At the GFN1-xTB (tight binding) level, tetragonal SnGeSi4 [I-4m2] (-0.75% biaxial strain in the (001) plane) shows an energy relative to the unstrained cell of 0.855 meV/atom and a mean in-plane stress, positive in tension of -0.776 GPa.